First-principles data

At the r2SCAN shifted to the HSE06 gap level, K2LiGaF6 (space group Fm-3m) shows a direct absorption onset at α = 10 μm⁻¹ of 9.65 eV, a direct absorption coefficient at 589 nm of 0.00 per μm and an ideal PCE at 0.5 μm absorber thickness (direct transitions only) of 0.0 %.
At the r2SCAN shifted to the HSE06 gap level, MgPuF6 (space group Fm-3m) shows a direct absorption onset at α = 10 μm⁻¹ of 7.73 eV, a direct absorption coefficient at 589 nm of 0.00 per μm and an ideal PCE at 0.5 μm absorber thickness (direct transitions only) of 0.1 %.
According to r2SCAN shifted to the HSE06 gap, Rb2AgRhF6 (space group Fm-3m) has a direct absorption onset at α = 10 μm⁻¹ of 4.66 eV, a direct absorption coefficient at 589 nm of 0.00 per μm and an ideal PCE at 0.5 μm absorber thickness (direct transitions only) of 0.0 %.
According to r2SCAN shifted to the HSE06 gap, BaHfF6 (space group Fm-3m) has a direct absorption onset at α = 10 μm⁻¹ of 10.09 eV, a direct absorption coefficient at 589 nm of 0.00 per μm and an ideal PCE at 0.5 μm absorber thickness (direct transitions only) of 0.0 %.
At the r2SCAN shifted to the HSE06 gap level, Ba2LaNbO6 (space group Pn-3) shows a direct absorption onset at α = 10 μm⁻¹ of 5.42 eV, a direct absorption coefficient at 589 nm of 0.00 per μm and an ideal PCE at 0.5 μm absorber thickness (direct transitions only) of 0.0 %.
According to r2SCAN shifted to the HSE06 gap, normal spinel Mg2SnO4 has a direct absorption onset at α = 10 μm⁻¹ of 4.39 eV, a direct absorption coefficient at 589 nm of 0.00 per μm and an ideal PCE at 0.5 μm absorber thickness (direct transitions only) of 0.3 %.
At the r2SCAN shifted to the HSE06 gap level, AgSbF6 (space group Ia-3) shows a direct absorption onset at α = 10 μm⁻¹ of 5.41 eV, a direct absorption coefficient at 589 nm of 0.00 per μm and an ideal PCE at 0.5 μm absorber thickness (direct transitions only) of 0.0 %.
According to r2SCAN+U shifted to the HSE06 gap, double perovskite Ba2CoMoO6 has a direct absorption onset at α = 10 μm⁻¹ of 3.21 eV, a direct absorption coefficient at 589 nm of 0.00 per μm and an ideal PCE at 0.5 μm absorber thickness (direct transitions only) of 4.0 %.